DFT results

Task: estimate the DFT-r2SCAN result for Ni3PtZn4 (space group I4/mmm, No. 139).
Answer: crystal density 10.70 g/cm³, cohesive energy 3.54 eV per atom and density of states at the Fermi level 0.276 per eV per atom

Q: What does DFT-r2SCAN give for Li3Co5O8 (space group R-3m, No. 166)?
A: The crystal density is 5.44 g/cm³, the formation energy ΔE_cp relative to the most competing phases is 55 meV/atom and the cohesive energy is 4.75 eV per atom.

Task: estimate the r²SCAN+rVV10 result for Ta4SiTe4 (space group I4/mmm, No. 139).
Answer: crystal density 7.30 g/cm³, formation energy ΔE_cp relative to the most competing phases 36 meV/atom, cohesive energy 5.89 eV per atom and density of states at the Fermi level 0.13 per eV per atom

Task: estimate the r²SCAN+U+rVV10 result for WF3 (space group Pnma, No. 62).
Answer: largest atomic magnetic moment 1.50 Bohr magnetons, saturation magnetic polarisation J_s 0.00 T and energy gain of the FM state over the most stable alternative spin configuration -10 meV per magnetic atom

Q: What does DFT-r2SCAN give for K4Cu3O6 (space group Cm, No. 8)?
A: The crystal density is 3.32 g/cm³, the formation energy ΔE_cp relative to the most competing phases is 1 meV/atom and the cohesive energy is 3.67 eV per atom.

Task: estimate the DFT-r2SCAN result for NaBiSnS4 (space group Pnma, No. 62).
Answer: heat of formation -0.68 eV per atom

Task: estimate the DFT-PBE result for HgCr2O4 (space group Fd-3m, No. 227).
Answer: crystal density 7.29 g/cm³, formation energy ΔE_cp relative to the most competing phases 164 meV/atom and cohesive energy 4.45 eV per atom
Experimentally, it has a density of 7540 kg/m³ (cubic F).

Task: estimate the DFT-r2SCAN result for CsCuF4 (space group I4/mcm, No. 140).
Answer: calculated smallest valence-to-conduction band separation at the same k-point 1.12 eV

Q: What does optB86b-vdW give for GeSbSe2I (space group C2/m, No. 12)?
A: The heat of formation is -0.27 eV per atom.

Task: estimate the r²SCAN+U result for Cs2VF7 (space group P4/nmm, No. 129).
Answer: atomic volume 21.1 Å^3/atom

Q: What does DFT-r2SCAN give for YPt5Bi (space group R-3m)?
A: The total magnetic moment per atom is 0.00 μB per atom.

Task: estimate the DFT-r2SCAN result for K2CaP4O12 (space group I-4, No. 82).
Answer: calculated smallest valence-to-conduction band separation at the same k-point 6.27 eV

Task: estimate the r²SCAN+U result for Ba2CoTeO6 (space group Fm-3m, No. 225).
Answer: largest atomic magnetic moment 2.63 Bohr magnetons, saturation magnetic polarisation J_s 0.00 T and energy gain of the FM state over the most stable alternative spin configuration -19.7 meV per magnetic atom

Q: What does DFT-r2SCAN give for CaMnC (space group P4_2/mmc, No. 131)?
A: The heat of formation is 0.06 eV per atom.

Q: What does DFT-r2SCAN give for Cu4Au2O7 (space group C2, No. 5)?
A: The crystal density is 7.87 g/cm³, the formation energy ΔE_cp relative to the most competing phases is 61 meV/atom and the cohesive energy is 3.73 eV per atom.

Q: What does DFT-r2SCAN give for W5CrP2 (space group P-4m2)?
A: The atomic volume is 14.2 Å^3/atom.